| formula | symmetry | theory | compression modulus [GPa] |
|---|---|---|---|
| La4Zr4Bi3Pb | I4mm | PET-MAD-S 1.6 (machine-learned potential) | 59 |
| NaSr₂AcTe₃Se | Pm | PBEsol | 36 |
| WInO₄ | P2₁/c | HSE06 | 203 |
| CuSbSe | Pnma | PBEsol | 60 |
| CaB₂C₂ | I4/mcm | PET-OMAD-S (machine-learned potential) | 141 |
| Cd2GeSiAs4 | I-42m | PBEsol | 62 |
| AlPOS3 | P1 | PBEsol | 26 |
| YPt₅As | P4/mmm | PBEsol | 200 |
| Pt₄ZnCuAl₂ | Cmmm | PBEsol | 215 |
| VRh | Cmcm | PBEsol | 256 |
| KMg₂BO₃Cl₂ | R32 | SevenNet-l3i5+D3(BJ) (machine-learned potential) | 27 |
| MgHgZnSe₃ | P3m1 | Hartree-Fock | 51 |